Formula; Space group; Theory; Compression modulus [GPa]
Y6FeGe2; P-62m; r2SCAN; 63
ordered Hf0.5Zr0.5Se2; C2/m; r2SCAN+rVV10; 33
Hf2ZrPd4P4; Pm; r2SCAN; 151
Sr3Au9In2; Immm; r2SCAN; 78
Zn2Sn2As3N; C2; r2SCAN; 75
FeGe2F6; C2/c; r2SCAN+U+rVV10; 24
DyMn2Si2; I4/mmm; r2SCAN; 130
Zr2V2C3; C2/m; r2SCAN; 208
LaCu2Zn; P63/mmc; r2SCAN; 76
CaHf4S8; R-3m; r2SCAN; 48
C10H14B2CdCl4N2O4; P-1; r2SCAN+rVV10; 21
ordered Y3In0.75Al0.25; P4/mmm; r2SCAN; 49